Formula  System  Method  Remark  0 K bond dissociation energy [eV]
gas-phase dissociation nPrNH2 → CH3CH2CH2NH + H  parent molecule: propylamine  ωB97M-V//ωB97X-D3(BJ)  not checked against measurements  4.17
cleavage of the PF4–F bond in gas-phase PF5  -  CCSD(T)//ωB97X-D3(BJ)  not checked against measurements  5.69
cleavage of the Zn(NiPr2)–H bond in gas-phase ZnH(NiPr2)  -  B2GP-PLYP-D3(BJ)//ωB97X-D3(BJ)  not checked against measurements  3.42
gas-phase dissociation Rh(C5Me5)(C2H4) → Rh(C5Me5) + C2H4  -  PBE0-D3(BJ)//ωB97X-D3(BJ)  not checked against measurements  2.10
cleavage of the SnBr2I–Br bond in gas-phase SnBr3I  -  r²SCAN-D4//ωB97X-D3(BJ)  not checked against measurements  2.85
gas-phase dissociation TiCpH3 → TiH3 + Cp  -  ωB97M-V//ωB97X-D3(BJ)  not checked against measurements; unsure, as CCSD(T) disagrees  3.80
gas-phase dissociation In(allyl)2 → In(allyl) + allyl  -  CCSD(T)//ωB97X-D3(BJ)  not checked against measurements; a structure keeps a stray imaginary mode  0.31
gas-phase dissociation GeCl3(dmae) → GeCl3 + dmae  dmae: 2-dimethylaminoethoxo  B2GP-PLYP-D3(BJ)//ωB97X-D3(BJ)  not checked against measurements  3.98
gas-phase dissociation HfCl(NMe2) → Hf(NMe2) + Cl  -  B2GP-PLYP-D3(BJ)//ωB97X-D3(BJ)  not checked against measurements; the spin-orbit correction may lower a closed shell slightly too much  5.29
the gas-phase dissociation SiMe3(NEtMe) → SiMe2(NEtMe) + CH3  -  B2GP-PLYP-D3(BJ)//ωB97X-D3(BJ)  not checked against measurements  3.76
the gas-phase dissociation HfF4(py) → HfF3(py) + F  py: pyridine  r²SCAN-D4//ωB97X-D3(BJ)  not checked against measurements  6.45
gas-phase dissociation GeMe2Br2 → GeMeBr2 + CH3  -  ωB97M-V//ωB97X-D3(BJ)  not checked against measurements  3.29
cleavage of the WCl2(OH)–Cl bond in gas-phase WCl3(OH)  -  ωB97M-V//ωB97X-D3(BJ)  not checked against measurements  3.77
SnH2(SiH3)(g) dissociating to SnH2(g) and SiH3(g)  -  ωB97M-V//ωB97X-D3(BJ)  not checked against measurements  1.75
gas-phase dissociation ZnMe(SH) → Zn(SH) + CH3  -  B2GP-PLYP-D3(BJ)//ωB97X-D3(BJ)  not checked against measurements  3.06
gas-phase dissociation AsH2(OMe) → AsH2 + OCH3  -  CCSD(T)//ωB97X-D3(BJ)  not checked against measurements  2.87